Ti2AlSn in I-4m2, 119Sn Mössbauer spectrum | r2SCAN meta-GGA | isomer shift (IS) at the Sn site relative to CaSnO3 or SnO2: 1.64 mm/s | Sn Mössbauer ΔE_Q: -1.26 mm/s | electric field gradient (EFG) V_zz at tin nuclei: 15.2 ×10²¹ V/m² | EFG asymmetry (Sn): 0.00
MgZr5Sn3 in P63/mcm, Mössbauer signal from 119Sn nuclei | r2SCAN meta-GGA | isomer shift (IS) at the Sn site relative to CaSnO3 or SnO2: 1.66 mm/s | Sn Mössbauer ΔE_Q: 0.59 mm/s | electric field gradient (EFG) V_zz at tin nuclei: -6.72 ×10²¹ V/m² | EFG asymmetry (Sn): 0.57